Simulation summary

At the r²SCAN level, ScGaN2 (space group R-3m) shows a calculated lowest direct band-gap energy E_dir of 3.297 eV.
According to HSE06@PBE, Mg2SnGeN4 (space group Pc) (-1% (001) biaxial strain) has a calculated lowest direct band-gap energy E_dir of 3.043 eV.